First-principles data

Task: estimate the LDA result for the (100) surface of Sn2CGe in Pmn21 (3.9 Å film).
Answer: electron affinity (EA) 4.1 eV

Q: What does GGA-PBE give for a 2D sheet of Bi2BrCl2I3 (remark: doubtful)?
A: The electron affinity (EA) is 4.0 eV.

Task: estimate the GGA-PBEsol result for a (11-20) thin film of yttrium orthoaluminate (YAlO3) (~8 Å thick, indexed on the ordered crystal's axes).
Answer: electron affinity (EA) 2.5 eV

Q: What does GGA-PBE give for the (111) facet of cesium hexachlorogermanate (Cs2GeCl6) in Fm-3m, cubic (film 5.7 angstroms in thickness)?
A: The electron affinity (EA) is 4.0 eV.

Task: estimate the SCAN result for CsNaCl2(11-20) in R-3m, rhombohedral (film 4.4 angstroms in thickness).
Answer: electron affinity (EA) 0.9 eV

Q: What does r²SCAN give for the (110) surface of chalcopyrite CdSnP2 in I-42d (8.3 Å film)?
A: The electron affinity (EA) is 4.3 eV.
In the lab, CdSnP2 (chalcopyrite, I-42d) shows an electron affinity of 4.41 eV.

Task: estimate the PBE+D3 result for Na3Li3Sb2(11-20) in P3m1, trigonal (film 12.7 angstroms in thickness).
Answer: electron affinity (EA) 2.8 eV

Q: What does HSE give for the (100) facet of zirconium titanate (ZrTiO4) in Pmn2_1, orthorhombic (film 7.8 angstroms in thickness)?
A: The electron affinity (EA) is 2.9 eV.